Simulation summary

- Sr2IrO3(100) surface (No. 71), 3.6 Å thick layer: DFT (PBEsol) (remark: doubtful) E_vac − EF 2.3 eV
- Ca3Ag2Ga (No. 123): DFT (PBEsol) formation energy -0.3 eV atom⁻¹
- Hf2BiSb5 (No. 8): DFT (r2SCAN) average DOS within approximately ±0.4 eV of the Fermi level 0.398 states/eV per atom, G_Hill 43.38 GPa, Young's modulus (Voigt–Reuss–Hill average) 109.1 GPa, HfBi3–HfSb3 mixing energy (Cmcm endmembers as reference) 5.932 meV atom⁻¹, VRH Poisson's ratio 0.258, vL (polycrystal) 3.724 km s⁻¹
- Al3NP2 (Imm2), Ge substituting for N, 1 in 9: OFR2 theoretical HOMO-LUMO gap 0.000 eV